L12 Ni3Si / HSE06 (remark: not checked against measurements; this method has a lower state, which isn't used) / ρ₀ × λ, isotropic constant electron mean free path 32.6 ×10⁻¹⁶ Ω m²
Bi3In4Pb (I4/mcm), at the r2SCAN equilibrium geometry / r2SCAN + SOC (remark: without dispersion, so weakly bound layers or chains may lie too far apart) / resistivity–mean free path product for transport along a, constant-λ approximation 29.8 ×10⁻¹⁶ Ω m² / resistivity–mean free path product for transport along c, constant-λ approximation 61.8 ×10⁻¹⁶ Ω m² / resistivity × mean free path (constant MFP, based on direction-averaged conductivity) 36.0 ×10⁻¹⁶ Ω m²